First-principles data

When Tl2YPuS4 (No. 10) is calculated with r2SCAN+rVV10, the mean Bader charge (Tl) is 0.60 e, the mean Bader charge (Y) is 2.01 e, the mean Bader charge (Pu) is 1.81 e and the mean Bader charge (S) is -1.26 e. We ran DFT-r2SCAN on CaCo2SiB (No. 107) and found that its mean Bader charge (Ca) is 1.38 e, its mean Bader charge (Co) is -0.44 e, its mean Bader charge (Si) is 0.05 e and its mean Bader charge (B) is -0.56 e. When Na2SiAs2 (Ibam) is calculated with DFT-r2SCAN, the mean Bader charge (Na) is 0.84 e, the mean Bader charge (Si) is 1.16 e and the mean Bader charge (As) is -1.42 e. We ran DFT-r2SCAN on Th2Ru2Tl (No. 65) and found that its mean Bader charge (Th) is 1.46 e, its mean Bader charge (Ru) is -1.17 e and its mean Bader charge (Tl) is -0.59 e.